First-principles data

compound	space group	case	method	remark	result
ZrSeS	P-4m2	+1% uniaxial strain along [100], other dimensions held	PET-MAD-S 1.6 (machine-learned potential)	-	energy relative to the unstrained cell 0.617 meV/atom; uniaxial stress, positive in tension 0.794 GPa
BaCaTaNbO₆	F-43m	+2% uniaxial strain along [001]	MACE-MPA-0 (machine-learned potential)	-	energy relative to the unstrained cell 4.558 meV/atom; uniaxial stress, positive in tension 5.186 GPa
zircon-type ytterbium arsenate	-	-1.5% uniaxial strain along [001]	MACE-MPA-0 (machine-learned potential)	-	energy relative to the unstrained cell 1.598 meV/atom; uniaxial stress, positive in tension -2.419 GPa
lithium nitride	P6/mmm	-1% biaxial strain in the (0001) plane	r2SCAN+D4	-	energy relative to the unstrained cell 1.133 meV/atom; mean in-plane stress, positive in tension -1.731 GPa
ordered Sn₀.₅Si₀.₅O₂	Cc	+3% shear strain between [001] and [010]	r2SCAN meta-GGA	-	energy relative to the unstrained cell 0.218 meV/atom; shear stress 0.160 GPa
1T-platinum disulfide	P-3m1	+2.25% shear strain between [1-100] and [0001]	vdW-DF-cx	doubtful: it relaxed to a cell whose proportions differ from the given one's by over 8%	energy relative to the unstrained cell 1.347 meV/atom; shear stress 1.109 GPa
In2Ga3Al3As8	P3m1	-2.4% biaxial strain in the (10-10) plane	DFT (PBEsol)	-	energy relative to the unstrained cell 12.28 meV/atom; mean in-plane stress, positive in tension -3.394 GPa
Na₂ThSb₂	P-3m1	+0.75% shear strain between [1-100] and [11-20]	r2SCAN meta-GGA	-	energy relative to the unstrained cell 0.137 meV/atom; shear stress 0.185 GPa
A15 V₃Ge	-	+3% uniaxial strain along [110]	PET-MAD-S 1.6 (machine-learned potential)	-	energy relative to the unstrained cell 6.286 meV/atom; uniaxial stress, positive in tension 5.069 GPa
GaSc2N3	Cmcm	-1.5% biaxial strain in the (100) plane	r2SCAN meta-GGA	-	energy relative to the unstrained cell 4.822 meV/atom; mean in-plane stress, positive in tension -3.917 GPa
ordered Ga₀.₆₂₅Al₀.₃₇₅P	Amm2	-1% uniaxial strain along [001]	r2SCAN meta-GGA	-	energy relative to the unstrained cell 0.674 meV/atom; uniaxial stress, positive in tension -1.000 GPa
K2GeF6	P-3m1	+2.4% biaxial strain in the (0001) plane	DFT (PBEsol)	-	energy relative to the unstrained cell 2.419 meV/atom; mean in-plane stress, positive in tension 1.604 GPa
LaGa₆Al	P4/mmm	+2% uniaxial strain along [110]	PET-OMat-S (machine-learned potential)	-	energy relative to the unstrained cell 0.675 meV/atom; uniaxial stress, positive in tension 0.506 GPa
Zr₃Bi₂Sb	Cmcm	-4.5% uniaxial strain along [010], other dimensions held	PET-MAD-S 1.6 (machine-learned potential)	-	energy relative to the unstrained cell 26.78 meV/atom; uniaxial stress, positive in tension -8.454 GPa
Bi₂Se₂Te	R3m	+2% biaxial strain in the (0001) plane	CHGNet 0.3.0+D3(BJ) (machine-learned potential)	doubtful: it relaxed to a cell whose proportions differ from the given one's by over 8%	energy relative to the unstrained cell 1.147 meV/atom; mean in-plane stress, positive in tension 0.302 GPa
rock-salt ZnO	Fm-3m	-0.75% uniaxial strain along [001]	r2SCAN meta-GGA	-	energy relative to the unstrained cell 0.246 meV/atom; uniaxial stress, positive in tension -1.097 GPa
silica	P6₃22	-3% uniaxial strain along [1-100], other dimensions held	DFT (PBEsol)	-	energy relative to the unstrained cell 3.170 meV/atom; uniaxial stress, positive in tension -2.036 GPa
BaGe₇P₁₂	R-3	-1% biaxial strain in the (0001) plane	r2SCAN meta-GGA	-	energy relative to the unstrained cell 1.924 meV/atom; mean in-plane stress, positive in tension -1.351 GPa
MnFeGe	Pmmn	+0.8% biaxial strain in the (001) plane	DFT (PBEsol)	-	energy relative to the unstrained cell 1.240 meV/atom; mean in-plane stress, positive in tension 2.156 GPa
C40 chromium disilicide	-	+2% uniaxial strain along [11-20], other dimensions held	PET-MAD-S 1.6 (machine-learned potential)	-	energy relative to the unstrained cell 5.533 meV/atom; uniaxial stress, positive in tension 7.450 GPa
famatinite-type In₀.₇₅Ga₀.₂₅As	-	-1.5% uniaxial strain along [001]	r2SCAN meta-GGA	-	energy relative to the unstrained cell 1.096 meV/atom; uniaxial stress, positive in tension -0.840 GPa
cubic antiperovskite Ca₃GeO	Pm-3m	+3% biaxial strain in the (001) plane, other dimensions held	WC	-	energy relative to the unstrained cell 16.42 meV/atom; mean in-plane stress, positive in tension 4.065 GPa
Ti₅VAg₈	Cmmm	-2.4% biaxial strain in the (001) plane	SevenNet-0 (machine-learned potential)	not the ground state	energy relative to the unstrained cell 10.16 meV/atom; mean in-plane stress, positive in tension -4.173 GPa
tetragonal strontium titanate	-	+1.5% biaxial strain in the (110) plane	SevenNet-l3i5+D3(BJ) (machine-learned potential)	-	energy relative to the unstrained cell 5.767 meV/atom; mean in-plane stress, positive in tension 5.014 GPa
chalcopyrite copper aluminum diselenide	-	-0.5% uniaxial strain along [001]	SevenNet-l3i5 (machine-learned potential)	-	energy relative to the unstrained cell 0.077 meV/atom; uniaxial stress, positive in tension -0.223 GPa
MgVF₆	C2/m	+2% biaxial strain in the (100) plane, other dimensions held	MACE-MPA-0+D3(BJ) (machine-learned potential)	-	energy relative to the unstrained cell 3.413 meV/atom; mean in-plane stress, positive in tension 1.836 GPa
VSn	P6/mmm	+1% biaxial strain in the (10-10) plane	SevenNet-l3i5 (machine-learned potential)	-	energy relative to the unstrained cell 2.120 meV/atom; mean in-plane stress, positive in tension 1.702 GPa
Ca₂Au₅Al₂	P4/mmm	+1% biaxial strain in the (100) plane, other dimensions held	DFT (PBEsol)	-	energy relative to the unstrained cell 2.290 meV/atom; mean in-plane stress, positive in tension 1.856 GPa
delafossite CuAlO2	R-3m	+2% uniaxial strain along [0001], other dimensions held	LAK	-	energy relative to the unstrained cell 6.669 meV/atom; uniaxial stress, positive in tension 11.19 GPa
SiN2	Pa-3	-2.4% uniaxial strain along [001]	r2SCAN meta-GGA	-	energy relative to the unstrained cell 10.62 meV/atom; uniaxial stress, positive in tension -19.55 GPa
KNaSr₂Cl₆	R3	-0.8% biaxial strain in the (10-10) plane	PET-OMAD-S (machine-learned potential)	-	energy relative to the unstrained cell 0.283 meV/atom; mean in-plane stress, positive in tension -0.198 GPa
cinnabar (HgS)	P3221	-1.5% biaxial strain in the (11-20) plane	rev-vdW-DF2	-	energy relative to the unstrained cell 1.712 meV/atom; mean in-plane stress, positive in tension -0.760 GPa